Calculations on MnCoBe4 (P63mc) with DFT-r2SCAN yield a magnetization M of 0.67 μB per atom. With r²SCAN+rVV10, we obtain for EuSiF6 (No. 132) (remark: the magnetic order is undecided) a magnetization M of 0.88 μB per atom. Calculations on ordered LiGa0.5Al0.5Te2 (No. 82) with DFT-r2SCAN yield a magnetization M of 0.00 μB per atom. Calculations on ordered CoTe0.5Se0.5 (No. 187) with r²SCAN+rVV10 (remark: the magnetic order is undecided) yield a magnetization M of 0.00 μB per atom. Calculations on bismuth(III) telluride (No. 12) with r²SCAN+rVV10 yield a magnetization M of 0.00 μB per atom. Calculations on CsSbCl6 (F-43m) with HSEsol yield a magnetization M of 0.00 μB per atom. With r²SCAN+U+rVV10, we obtain for AlMoI2Br4 (No. 26) a magnetization M of 0.00 μB per atom. With r²SCAN+rVV10, we obtain for YMn2O5(OH) (No. 4) a magnetization M of 0.00 μB per atom.